First-principles data

* H_i in amorphous InGaZnO4 with a low mass density of 5.53 g/cm³, -1 charge state, Zn–OH–In hydroxyl, d(Zn–O) = 1.96 Å, d(In–O) = 2.12 Å, d(H···O) = 2.27 Å to the next O: r2SCAN meta-GGA (remark: a learned potential made the glass; this method's wavenumbers just missed their lab check) harmonic vibrational frequency of the O-H stretch 3710 1/cm, O–H distance 0.967 Å, net charge on H by Bader partitioning 0.56 e
* amorphous phase of In-Ga-Zn-O with 2:1:2 cation stoichiometry, O atom (bonded to 3 In and 1 Zn; 3.10 Å from the defect) at an O vacancy (charge 0; the missing O was bonded to 2 In, 1 Ga and 1 Zn; nearest metals Zn at 1.5 Å, In at 1.9 Å, Ga at 2.5 Å, In at 2.6 Å and Zn at 3.1 Å): HSE06 on r²SCAN geometries (remark: such values missed their lab check; a learned potential made the glass) C_Q (e²qQ/h) of ¹⁷O 2.47 MHz
* monoclinic hafnia in P21/c, O vacancy, charge -2, spin 1, on the O site with 4 Hf at a mean 2.20 Å, about C1 symmetry, nucleus: O with 4 Hf at 2.12 to 2.25 Å, 2.25 Å from the atom with the most spin: r²SCAN on HSE06 geometries (remark: the ground state is unsure) oxygen-17 quadrupole coupling constant (QCC) -0.72 MHz, spin-up minus spin-down electron count in the atom's Voronoi cell 0.121 electrons
* amorphous phase of In-Ga-Zn-O with 3:1:1 cation stoichiometry, In atom (neighbours O at 2.10, 2.12, 2.13, 2.20 and 2.23 Å; nearest metal Zn at 2.87 Å; 2.47 Å from the defect) at interstitial H (charge +1; as a hydroxyl; nearest metals In at 2.5 Å, Zn at 2.6 Å, In at 2.8 Å, In at 2.8 Å and Zn at 2.8 Å): LAK on r²SCAN geometries (remark: such values missed their lab check, which had only other elements; a learned potential made the glass; includes a lasting rearrangement of the glass) indium-115 quadrupolar coupling C_Q 309 MHz, electric field gradient asymmetry parameter 0.36
* rutile-structured TiO2 with Ti-site Ge substitution (1 in 8 f.u.), pseudomorphic (110) layer, equibiaxial strain 0%, crystal symmetry C2/m: DFT (PBEsol) (remark: not checked against measurements; for one orientation of the dopants) lowest optical phonon frequency at q = 0 (24-atom cell, no non-analytic correction) 56 1/cm, max. optical phonon freq. at Γ (24-atom cell, no NAC) 798 1/cm
* the reaction Mo(OH)* → MoO* + H* on Mo(321): harmonic transition-state theory on RPBE//rev-vdW-DF2 log10 of the forward rate constant in s⁻¹ at 200 °C 5.5, log10 of the forward rate constant in s⁻¹ at 300 °C 6.8, log10 of the forward rate constant in s⁻¹ at 400 °C 7.8, common logarithm of the rate constant of the back reaction in s⁻¹ per site, at 300 °C and unit coverages -4.4
* Cl2(a) → 2 Cl(a) step on a NbSi2(10-12) slab with Si termination: harmonic transition-state theory on optB88-vdW//rev-vdW-DF2 (remark: the same calculation in rev-vdW-DF2 missed its lab check on barriers; no saddle, as the path falls straight to the products; a reactant or product has no intact minimum) common logarithm of the rate constant of the back reaction in s⁻¹ per site, at 300 °C and unit coverages -20.6
* bare TiSi2 (C54) (001), MoO2Cl2 adsorbed on a full inhibitor layer of aniline (bound by aniline → C6H6N* + H*; 4.5 per nm²), 1.57 nm² surface unit cell, gas-phase pressure of 10 Pa: transition-state theory on optB88-vdW//r²SCAN+rVV10 (remark: not checked against measurements; it binds more strongly between the inhibitors; rates may be too high at low temperature; the slab has a lower form; with estimated vibrations) log10(equilibrium coverage) of the molecularly adsorbed species at 400 °C, as a fraction of sites and with reactions neglected -9.9